Simulation summary

MnTiAsSb (11-20) surface (P3m1, #156), film 3.7 angstroms in thickness | PBE | N(E) within ~0.2 eV of E_F: 0.486 states/eV per atom | spin polarisation in the vicinity of the Fermi level: -13.32 % | maximum atom-resolved spin moment: 3.605 μ_B